{"compound": "reaction [Ce(H2O)8]³⁺ + C6H6NO6³⁻ = [Ce(C6H6NO6)(H2O)5] + 3 H2O in water", "system": "ligand, in any protonation state: nitrilotriacetate", "method": "PBE0-D3(BJ)/SMD//B3LYP-D4 with no outer waters", "remark": "the same calculation in ωB97M-V/SMD missed its lab check; the method's mean absolute error on like measurements is 10.0 log units", "log10 of the binding constant at 25 °C": 29.1}